{"compound": "fluorinated wurtzite ZnO(10-10), with 11.9 F per nm²", "system": "surface Zn atom (bonded to O and 2 F, and to O of the adsorbate; 0.3 Å below the adsorbate-free surface's top heavy atom) beside intact adsorbed hexafluoroacetylacetone (enol), coverage 0.75 per nm²", "method": "r²SCAN+rVV10", "remark": "the surface is metastable, as it has a lower form; at best metastable, as a reacted form is lower; a bond of the surface opens", "zinc–oxygen bond length [Å]": 1.88, "length of the shortest zinc–fluorine bond [Å]": 1.91, "length of the longest zinc–fluorine bond [Å]": 1.92, "Zn–O bond length to the adsorbate [Å]": 2.04}
{"compound": "theta-alumina", "system": "hafnium substitutional on aluminum complexed with a magnesium substitutional on aluminum, in its lowest form at each charge", "method": "HSE06", "remark": "its two charges lie on unlike sites or axes; not checked against measurements", "acceptor ionization energy (0/1−) [eV]": 6.16, "pressure dependence of the (0/-1) level above E_V, d(E_T − E_V)/dP [meV/GPa]": 8, "linear pressure coefficient of E_CBM − ε(0/-1) [meV/GPa]": 38}
{"compound": "Si adatom on bare TiC(100)", "method": "transition-state theory on r²SCAN+rVV10", "remark": "this method missed its lab check on barriers", "rate constant k_hop(25 °C) per path, easiest direction [s⁻¹]": 1.3e+08, "rate constant k_hop(100 °C) per path, easiest direction [s⁻¹]": 9.3e+08, "rate constant k_hop(250 °C) per path, easiest direction [s⁻¹]": 8.7e+09, "rate constant k_hop(400 °C) per path, easiest direction [s⁻¹]": 3e+10}
{"compound": "hydroxylated α-cristobalite SiO2(101) (single silanols, 4.9 OH/nm²)", "system": "reaction O-SiHCl2* + N2O → O-SiCl2(OH)* + N2 (oxidant's insertion; following O-H* + SiHCl3 → O-SiHCl2* + HCl; the grafted Si is bonded to one O of the surface), 1.63 nm² cell", "method": "r²SCAN+rVV10", "outward dipole moment change Δμ per cell after the reaction step, relative to the surface before it, excluding any gas-phase product [e Å]": 0.28}
{"compound": "cubic Y2O3", "space_group": "Ia-3", "system": "Ge on Y's site next to Ge on Y's site, charge +1, spin 1/2, on the Y site with 6 O at a mean 2.28 Å and the Y site with 6 O at a mean 2.28 Å, about C1 symmetry, nucleus: O with 3 Y at 2.17 to 2.23 Å, 2.59 Å from the atom with the most spin", "method": "r²SCAN on HSE06 geometries", "remark": "this charge is never the stable one; in a test radical the isotropic part was over 25% off the all-electron value", "isotropic hyperfine parameter a for ¹⁷O [MHz]": -43.6, "A_dip(¹⁷O) (A∥ = A_iso + 2A_dip) [MHz]": -9.88}
{"compound": "gaseous MoH(EtCp)2(NH2)", "method": "ωB97X-D3(BJ)", "μ [D]": 1.71}
{"compound": "molybdenum", "space_group": "Im-3m, No. 229", "system": "ordered alloy with Ta substituting for 1 of 16 Mo atoms, neutral Mo15Ta cell of symmetry Pm-3m, in tension along [100], other stresses relaxed", "method": "r²SCAN", "lateral strain normal to both the tensile axis and [010] at 13.4% elongation [%]": -3.5, "lateral strain normal to both the tensile axis and [010] at 15% elongation [%]": -4.1, "lateral strain normal to both the tensile axis and [010] at 17.5% elongation [%]": -5.0}
{"compound": "CH3CH2I(a) → CH2CH2I(a) + H(a) on the Rh(111) surface with a preadsorbed chlorine density of 6.0 atoms/nm²", "system": "1.01 nm² cell", "method": "r²SCAN+rVV10//rev-vdW-DF2", "remark": "the same calculation in rev-vdW-DF2 missed its lab check on clean surfaces' barriers; any barrier to entering the layer is left out; the slab's lower magnetic state isn't used", "transition-state energy referenced to the vapour-phase reactant [eV]": -0.08}
{"compound": "surface-fluorinated bixbyite In2O3(111) (F coverage: 3.4 atoms/nm²)", "system": "ligand transfer F* + HBr → Br* + HF, which hands Br to a top In atom (originally bonded to 3 O and 3 F), 1.78 nm² cell", "method": "ωB97M-V//r²SCAN+rVV10", "remark": "r2SCAN+rVV10 missed its lab check on barriers; a barrierless path may exist; the reagent may bind far more strongly at the surface's O", "reaction barrier with respect to the adsorbed reactant [eV]": 0.51}
{"compound": "hydroxylated anatase TiO2(001) with 4.7 terminal OH/nm²", "system": "reaction O-H* + O-Ti(NEt2)3* → (O)2Ti(NEt2)2* + HNEt2 (later ligand exchange; following O-H* + Ti(NEt2)4 → O-Ti(NEt2)3* + HNEt2; the grafted Ti is bonded to one O of the surface), 1.28 nm² cell", "method": "rev-vdW-DF2//r²SCAN+rVV10", "remark": "r2SCAN+rVV10 missed its lab check on barriers; may be largely strain; the forward barrier counts from a state in which a bond has already changed", "reaction barrier starting from an intermediate, E_act [eV]": 0.23, "reverse barrier from an intermediate [eV]": 0.36, "overall energy barrier including desorption (largest rise from any state to a later one) [eV]": 0.35}
{"compound": "diamond cubic silicon", "system": "substitutional germanium dopant complexed with fluorine at an interstitial site, net spin 1 μB at charge 0 and 0 μB at charge -1, in a metastable form at charge -1", "method": "HSE06", "remark": "one charge is never the lowest (negative U); it has rearranged away from the named sites; the pair isn't bound at some charges; one charge would lose its carrier to a band; from an extrapolated curve; such barriers missed their lab check, and real ones can be far lower", "classical activation energy for hole capture at charge -1, from the CC diagram [eV]": 1.78}
{"compound": "amorphous GaZnO_x (Ga/Zn = 2/1)", "system": "O atom (neighbours Ga at 1.82 Å (which has 5 O), Ga at 1.82 Å (4 O), Zn at 1.98 Å (4 O); 2.67 Å from the defect) at interstitial H (charge -1; as H on metal; nearest metals Ga at 1.5 Å, Zn at 2.4 Å, Ga at 2.5 Å, Ga at 2.9 Å and Ga at 3.3 Å)", "method": "r²SCAN", "remark": "not checked against measurements; a learned potential made the glass; usually not the lowest form at this charge; without the cell's charged background, about 0.2 eV higher per unit of positive charge; with the core hole its sign may differ", "O 1s XPS binding energy shift (initial-state approximation) referenced to the mean of all O sites in the defect-free film [eV]": -0.30, "O 1s BE shift (initial state only, same atom, defective minus pristine) [eV]": -0.66}
{"compound": "oxygen vacancy near the interface between amorphous Al2O3 and ZnO(11-20)", "system": "5.3 Å into the amorphous Al2O3 from interface 1, at a site bonded to 3 Al, Fermi level at the VBM of ZnO, against O2 molecules", "method": "HISS", "remark": "one site in one model; includes a wider rearrangement of the stack; not converged with the cell's size; a lower structure may be missing; not checked against measurements", "formation energy of the defect with charge q = +2 [eV]": -1.95}
{"compound": "N2H4 on pristine TiN(111) with an outermost Ti layer", "system": "coverage 1.08 per nm², intact", "method": "vdW-DF2", "remark": "the same calculation in r2SCAN+rVV10 missed its lab check; at best metastable, as a reacted form is lower in r2SCAN+rVV10", "energy of adsorption, negative when adsorption is favorable [eV]": -1.43}
{"compound": "a free-standing (100) film of 6 cation layers cut from antipolar orthorhombic (Pbca) HfO2", "system": "indexed on a 10.0 × 5.2 × 5.0 Å cell, with 2 H2O taken up on each face per 26 Å² cell", "method": "LDA on r²SCAN+rVV10 geometries", "remark": "the same calculation in r2SCAN+rVV10 missed its lab check; the bare film is only metastable", "E_ads per H2O on the clean slab (negative if exothermic) [eV]": -2.149}
{"compound": "Si0.5Ge0.5(100) slab with one Si-bound OH and one Ge-bound H per dimer, alternating between the two sides of the row", "system": "C atom (in C2H5; bonded to 3 H and C) of reacted AlEt3 (split into C4H11AlO (with OH from the slab, with no bond to the surface) and C2H5 (on Si)), coverage 0.82 per nm²", "method": "r²SCAN+rVV10", "remark": "one random arrangement of the alloy; other products may be lower", "carbon–hydrogen bond length [Å]": 1.09, "r(C-C) [Å]": 1.53, "height above the topmost non-hydrogen atom of the adsorbate-free surface [Å]": 1.2}
{"compound": "gas-phase abstraction Ru(EtCp)(dmpd) + F → Ru(CH3C(CH2)CHC(CH2)CH2)(EtCp) + HF", "system": "dmpd: 2,4-dimethylpentadienyl", "method": "PBE0-D3(BJ)//ωB97X-D3(BJ)", "remark": "the same calculation in ωB97M-V missed its lab check on transition metals' reaction enthalpies", "298 K reaction enthalpy [kJ mol⁻¹]": -162.1}
{"compound": "CHCHCCC adsorbed on Al/Cu-terminated η2-CuAl(001) (axes b < c < a)", "method": "rev-vdW-DF2", "d(C_ads–Al_surf), shortest [Å]": 2.00, "d(C_ads–Cu_surf), shortest [Å]": 2.17, "longest carbon-carbon bond length in the adsorbate [Å]": 1.43, "length of the C–H bond in the adsorbed state [Å]": 1.10}
{"compound": "A-type lanthanum oxide", "system": "hafnium substitutional on lanthanum complexed with a hafnium substitutional on lanthanum, charge -1, spin 1/2, about C1 symmetry, nucleus: La with 7 O at 2.35 to 3.13 Å, 3.65 Å from the atom with the most spin", "method": "DD-PBE0 on HSE06 geometries", "remark": "this charge is never the stable one; the cell is far too small for this state", "spin-up minus spin-down electron count in the atom's Voronoi cell [electrons]": 0.131}
{"compound": "amorphous InGaO_x (In/Ga = 3/1)", "system": "In atom (bonded to 5 O; 2.86 Å from the defect) at interstitial H (charge +1; as a hydroxyl; nearest metals In at 2.6 Å, Ga at 2.6 Å, Ga at 2.7 Å, In at 2.9 Å and In at 2.9 Å)", "method": "r²SCAN", "remark": "such values missed their lab check, which had only other elements; a learned potential made the glass", "nuclear quadrupole interaction constant C_Q(¹¹⁵In) [MHz]": 149, "electric-field-gradient (EFG) asymmetry η": 0.61}
{"compound": "Ga vacancy near the interface between Al2O3 and As-terminated In0.5Ga0.5As(001)", "system": "2.4 Å into the In0.5Ga0.5As from interface 1, the upper As-terminated (001) face of In0.5Ga0.5As against Al2O3, at a site bonded to 4 As", "method": "HSE06", "remark": "one site in one model; one charge is only metastable; includes a wider rearrangement of the stack; not converged with the cell's size; a lower state of another sort isn't counted; this method missed its lab check", "0/-1 CTL relative to the In0.5Ga0.5As VBM [eV]": -0.66, "energy from the 0/-1 defect transition level up to the In0.5Ga0.5As CBM [eV]": 1.18, "(0/-1) charge transition level above the a-Al2O3 VBM [eV]": 3.41, "E_C − E_t (0/-1, a-Al2O3) [eV]": 2.03}
{"compound": "amorphous In-Ga oxide (In:Ga = 1:2)", "system": "In atom (with a share of the trapped electrons; neighbours O at 2.17 and 2.18 Å; nearest metal In at 3.08 Å; 2.49 Å from the defect) at an O vacancy holding one H (charge -1; as H on metal; the missing O was bonded to 2 In and 1 Ga; nearest metals Ga at 1.6 Å, In at 2.4 Å, In at 2.5 Å, Ga at 3.2 Å and Ga at 3.4 Å)", "method": "r²SCAN", "remark": "such values missed their lab check, which had only other elements; a learned potential made the glass; metals trap two of the electrons, and in HSE06 such forms are almost never as stable as charge +1; includes a lasting rearrangement of the glass; the sign means little, as η is near 1", "nuclear quadrupole interaction constant C_Q(¹¹⁵In) [MHz]": 396, "electric-field-gradient (EFG) asymmetry η": 0.83}
{"compound": "a-Ga2O3", "system": "Ga atom (neighbours O at 1.77, 1.87, 1.88 and 1.89 Å; nearest metal Ga at 2.79 Å; 7.16 Å from the defect) at an O vacancy holding one H (charge 0; as H on metal; the missing O was bonded to 3 Ga; nearest metals Ga at 2.0 Å, Ga at 2.1 Å, Ga at 2.1 Å, Ga at 3.0 Å and Ga at 3.2 Å)", "method": "r²SCAN", "remark": "a learned potential made the glass; this form is never the stable one in HSE06", "s-projected atomic spin population (PAW sphere) [electrons]": 0.002, "p-electron spin moment of the atom within its PAW sphere [electrons]": 0.002, "d-projected spin population within the atomic PAW sphere [electrons]": 0.001}
{"compound": "reactant complex of the gas-phase reaction HfCp2Cl2 + SiH(OSiH3)3 → HfHCpCl2 + Si(OSiH3)3(cyclo[CHCHCHCHCH])", "system": "singlet; second reactant: a molecular model of a hydride; surface modeled: silica", "method": "ωB97X-D3(BJ)", "length of the Hf–C bond that is cleaved in the reaction [Å]": 2.48, "Mayer bond order of the Hf–C bond broken in the reaction": 1.86, "length of the Si–H bond that is cleaved in the reaction [Å]": 1.47, "Mayer bond order of the Si–H bond broken in the reaction": 0.95, "hafnium–hydrogen distance for the bond that the reaction forms [Å]": 3.75, "Hf-H Mayer bond order (bond formed by the reaction)": 0.00}
{"compound": "otherwise clean Ge(001)-2×1", "system": "reaction H* + Br* → HBr(g) (recombinative desorption) at the two atoms of one dimer (Ge-H and Sn-Br), 2.56 nm² cell", "method": "r²SCAN+rVV10", "remark": "other bonds change too; the saddle covers only part of the step; the saddle may be that of another motion", "transition-state interatomic distance of the H–Br bond made in the reaction [Å]": 1.43, "transition-state interatomic distance of the Ge–H bond broken in the reaction [Å]": 3.33, "transition-state interatomic distance of the Sn–Br bond broken in the reaction [Å]": 3.44, "lower bound on the imaginary mode frequency at the first-order saddle point [cm^-1]": 98}
{"compound": "amorphous phase of In-Ga-Zn-O with 2:3:1 cation stoichiometry", "system": "O atom (bonded to 2 In and 1 Ga at 1.83 to 2.10 Å), defect-free, quenched sample 4", "method": "r²SCAN with semicore states", "remark": "such values missed their lab check; a learned potential made the glass", "¹⁷O C_Q [MHz]": 5.65}
{"compound": "clean (110) surface of GaAs strained in-plane by +3.0%", "system": "neutral Al atom on Ga's site, 1.44 nm² cell", "method": "r²SCAN+rVV10", "Bader atomic charge of Al in layer 1 [e]": 1.91, "net atomic charge of Al from Bader analysis, second layer [e]": 2.05, "q(Al) from Bader partitioning, layer 3 [e]": 2.05, "Bader charge of the Al atom in the fourth atomic layer [e]": 2.07, "net Bader charge on the Al atom in the sixth atomic layer [e]": 2.06}
{"compound": "ordered Hf0.5Zr0.5O2", "space_group": "Pc, No. 7", "system": "lanthanum substitutional on hafnium, net spin 1 μB at charge 0 and 0 μB at charge -1", "method": "r²SCAN", "remark": "the same atoms are lower as another defect; the host also self-traps holes; such energies were too low in their lab check", "vertical optical ionization energy, hole to the valence band, initial charge state 0 [eV]": 1.28}
{"compound": "reaction intermediate for In–P bond cleavage by OH⁻ in the InP cluster model In(OH)2(H2O)-PH2 in aqueous solution", "system": "no further explicit waters, etchant at 1 mol/L, hydrolysis; at this point: with the bond broken and no new group other than water on the metal", "method": "ωB97M-V/SMD//B3LYP-D4", "In–P(leaving group) Wiberg bond index": 0.07, "partial charge on the central In from IAO population analysis [e]": 1.61, "intrinsic atomic orbital (IAO) charge of the departing phosphorus [e]": -0.63}
{"compound": "single Si atom on a freestanding 1H-WS2 monolayer with one S vacancy in the top surface", "system": "at the transition state for passing through", "method": "r²SCAN+rVV10", "remark": "bonds of the sheet break open", "E_def(sheet) [eV]": 6.23, "total m_spin [Bohr magnetons]": 0.00}
{"compound": "F-43m InAs with [Sn_As] = 1.1×10²¹ cm⁻³ (6.25% of As sites)", "system": "periodic array of neutral dopants, at the undoped r2SCAN+rVV10 lattice, no spin-orbit coupling", "method": "r²SCAN", "remark": "the same calculation in HSE06 missed its lab check; the mass is rough, as the band is strongly mixed", "optical effective mass of the valence-band holes [m_e]": 0.484, "unscreened plasma frequency [eV]": 1.78}
{"compound": "Si nitride Si-N scission by H3PO4 (Si(OH)3-NHSiH3 cluster, aqueous phase)", "system": "4 further explicit waters, etchant at 1 mol/L, associative path", "method": "PBE0-D3(BJ)/SMD//B3LYP-D4", "remark": "this method missed its lab check", "free energy of the pre-reaction complex with respect to the isolated reactants at 25 °C [kJ mol⁻¹]": 16.0, "free energy of the Si–O bond-forming transition state TS1 relative to the isolated reactants at 25 °C [kJ mol⁻¹]": 39.7, "Gibbs free energy of the intermediate (adduct) relative to the separated reactants at 25 °C [kJ mol⁻¹]": 7.0, "ΔG of TS2 vs. separated reactants (Si–N cleavage, 25 °C) [kJ mol⁻¹]": 20.6, "free energy of the product complex with respect to the isolated reactants at 25 °C [kJ mol⁻¹]": -40.1}